First-principles data

Within r²SCAN molecular dynamics, one impact of a neutral 25 eV Xe atom on initially bare Si(100), with buckled dimers (p(2×2)), after adding 13.5 F per nm² (incident along the normal, on a line that passes 0.72 Å from F 1.0 Å above the top and 1.81 Å from Si 0.2 Å below the top, slab at 0 K, depths below the host's highest atom, negative above it) (remark: one trajectory, not a mean) is found to have a projectile nearest-neighbour distance after 1.3 fs of 3.59 Å, a projectile nearest-neighbour distance after 11.6 fs of 2.99 Å, a projectile nearest-neighbour distance after 22.4 fs of 2.39 Å, a projectile nearest-neighbour distance after 33.6 fs of 1.98 Å, a projectile nearest-neighbour distance after 38.6 fs of 1.94 Å and a projectile nearest-neighbour distance after 47.7 fs of 2.07 Å.
The etch step *GaF + *N + HF(g) + HF(g) → *GaF-F + *N-H + HF(g) (HF splitting its H-F bond over GaF and N, with a second HF as the proton's relay) on F/H-terminated GaN(10-10) (one F per surface Ga, one H per surface N) (0.99 nm² cell) was studied in r²SCAN+rVV10, where its r(Ga–F) (newly formed bond, product) equals 1.78 Å and its r(N–H) (newly formed bond, product) equals 1.01 Å.
Within r²SCAN+rVV10, magnesium- and germanium-codoped wurtzite AlN, with 8.33% and 8.33% of cation sites occupied, respectively (stress-free, one quasi-random Al40Mg4Ge4N48 cell, uniform polarization reversal through the layered hexagonal structure) (remark: not checked against measurements) is found to have a polarization switching barrier of 228.0 meV per formula unit, a total energy change on polarization reversal with the dopant configuration frozen of 2.2 meV per formula unit and a spontaneous polarization P_s (half the switched charge along c) of 134.1 μC cm⁻².
The band of the skeletal bend at N bonded to two C and Ge (mixed with the Ge-N stretch of N bonded to two C and Ge; skeletal bend at Ge bonded to three Ge and N; one mode per cell) at the reacting site after the step Ge-H* + SiMe3(NMe2) → Ge-NMe2* + SiHMe3 on Ge(100)-(2×1) with the dangling bond of each dimer atom saturated by H (1.3 nm² cell) was studied in r²SCAN+rVV10 (remark: not checked against measurements; the product may have lower forms), where its out-of-plane IR intensity per cell equals 2.2 km/mol.
A Ga atom (neighbours O at 1.85, 1.85, 1.87 and 1.90 Å; nearest metal In at 2.97 Å; 3.08 Å from the defect) at an O vacancy holding one H (charge 0; as H on metal; the missing O was bonded to 3 Ga; nearest metals Ga at 1.6 Å, Ga at 2.2 Å, Ga at 2.6 Å, Ga at 2.8 Å and Ga at 3.1 Å) in amorphous indium gallium oxide with an atomic In:Ga ratio of 1:2 was studied in LAK on r²SCAN geometries (remark: a learned potential made the glass; this form is never the stable one in HSE06), where its s contribution to the local spin moment in the PAW sphere equals 0.001 electrons, its p-projected spin density integrated over the atomic PAW sphere equals 0.001 electrons and its d component of the site-projected spin magnetisation (PAW sphere) equals 0.001 electrons.
Within LAK on r²SCAN geometries, a Ga atom (neighbours O at 1.84, 1.84 and 1.88 Å; H at 1.65 Å; nearest metal In at 3.18 Å; 1.65 Å from the defect) at an O vacancy holding two H (charge 0; as two H on metals; the missing O was bonded to 2 In, 1 Ga and 1 Zn; nearest metals Zn at 1.7 Å, Ga at 2.0 Å, In at 2.8 Å, In at 2.8 Å and In at 3.2 Å) in amorphous In-Ga-Zn-O (In:Ga:Zn = 3:2:1) (remark: such values missed their lab check; a learned potential made the glass; includes a lasting rearrangement of the glass; the sign means little, as η is near 1) is found to have a ⁷¹Ga quadrupole coupling constant (C_Q) of -11.1 MHz and an electric field gradient asymmetry parameter of 0.84.
A free-standing 0.21 nm thick (110) film of OsSi (Pm-3m) (1 atomic layer, 300 K, current along [1-10]) was studied in r²SCAN (remark: not checked against measurements; magnetic here, unlike the bulk, perhaps spuriously), where its ballistic Landauer conductance per unit width at μ − E_F = -0.2 eV equals 4.03 G₀/nm, its ballistic Landauer conductance per unit width at μ − E_F = -0.1 eV equals 4.06 G₀/nm, its ballistic Landauer conductance per unit width at μ − E_F = +0.1 eV equals 4.28 G₀/nm and its ballistic Landauer conductance per unit width at μ − E_F = +0.2 eV equals 4.38 G₀/nm.
Within PBEsol on r²SCAN geometries, a single interstitial Ca atom in a-Si2N2O (charge +2, Fermi level at mid-gap, mean over cells' lowest sites) (remark: not checked against measurements; a learned potential made the glass; the guest binds to a flaw of the glass in some cells) is found to have a solution energy relative to bulk Ca of -1.71 eV and a solution energy relative to a free Ca atom of -3.82 eV.
Within r²SCAN ΔSCF on r²SCAN+rVV10 geometries, a surface O atom (bonded to Ga, and to Zr of the adsorbate; 0.6 Å below the adsorbate-free surface's top heavy atom) beside the adsorbed product of the step O-H* + O-Zr(NMe2)3* → (O)2Zr(NMe2)2* + HNMe2 (earlier: Zr(NMe2)4 binds at O-H and loses NMe2 as HNMe2) on amorphous InGaZnO4 with a surface OH density of 6.9 nm⁻² (coverage 0.86 per nm²) (remark: its lab check passed, but had no case like this; one small patch, and a learned potential made the glass; the surface is metastable, as it has a lower form; the product may have lower forms) is found to have a BE(O 1s) relative to E_vac of the surface prior to adsorption (single-line experimental calibration) of 534.33 eV, an O 1s binding energy shift relative to the substrate peak of -0.22 eV, an initial-state O 1s chemical shift referenced to the substrate signal of -0.58 eV and a final-state (screening) contribution to the O 1s binding energy shift from the substrate line of 0.36 eV.
V_O containing one H in a-SnO2 (mean over sites) was studied in HSE06 (relaxed in HSE06) (remark: a learned potential made the glass; not checked against measurements; leaves out levels buried in the valence band, so may be too shallow; some of its traps are shallow in r2SCAN, and may ionise in a larger cell), where its E_KS − E_CBM for the filled defect level, q = -1 equals -0.80 eV.
Within r²SCAN-D4//ωB97X-D3(BJ), the homogeneous gas-phase protolytic reaction between W(CH3O)Cl4 and CH3OH producing W(CH3O)2Cl3 and HCl (remark: the same calculation in ωB97M-V missed its lab check on activation energies; the saddle lies below the separated products; strong spin-orbit coupling is left out) is found to have an enthalpy of activation at 298 K (doublet pathway, from separated reactants) of -33.3 kJ/mol.
N-doped amorphous Ga-Zn-O (one N_O, Ga:Zn = 1:1) (charge -1, as a nitride ion, with N bonded to Ga at 1.85 Å, Ga at 1.85 Å, Zn at 2.01 Å, Zn at 2.04 Å) was studied in r²SCAN (remark: a learned potential made the glass), where its highest local vibrational mode frequency of the defect (harmonic, frozen host) equals 841 cm⁻¹ and its Bader charge of that N equals -1.62 e.
An O atom (bonded to 1 In and 2 Ga; to 2 In and 2 Ga without the defect; 3.69 Å from the defect) at an O vacancy with one H 3.7 Å away (charge +1; as H on metal; the missing O was bonded to 3 In and 2 Zn; the metals nearest to the vacant site are Zn at 2.2 Å, In at 2.2 Å, In at 2.3 Å, In at 2.5 Å and Zn at 2.5 Å) in amorphous In-Ga-Zn-O (In:Ga:Zn = 2:1:3) was studied in r²SCAN (remark: such values missed their lab check; a learned potential made the glass; the sign means little, as η is near 1), where its ¹⁷O NMR quadrupolar coupling parameter C_Q equals -3.81 MHz and its electric field gradient asymmetry parameter equals 0.90.
Within HISS, Zr_i in monoclinic zirconium(IV) oxide (P21/c, #14) (net spin 0 μB at charge +4 and 1 μB at charge +3) (remark: an unsure charge correction) is found to have an offset ΔQ of the potential energy curve minima for charge states +4 and +3 of 1.50 amu^½ Å and a ΔR_max between charge states +4 and +3 of 0.08 Å.
Within PBE0-D3(BJ)/SMD//B3LYP-D4, SiH(SiH3)(OH)-SiH3 + OH⁻ + N(CH3)4⁺ (aqueous Si–Si cleavage, Si cluster model) (3 further explicit waters, etchant at 1 mol/L, its parts already together, associative path) (remark: this method missed its lab check) is found to have a Gibbs free energy change from the separated reactants to the product complex at 25 °C of -87.9 kJ/mol.
Within r²SCAN with semicore states, an In atom (bonded to 6 O at 2.10 to 2.34 Å) in amorphous indium zinc oxide with an atomic In:Zn ratio of 5:1 (defect-free, quenched sample 5) (remark: such values missed their lab check, which had only other elements; a learned potential made the glass) is found to have a C_Q (e²qQ/h) of ¹¹⁵In of -106 MHz.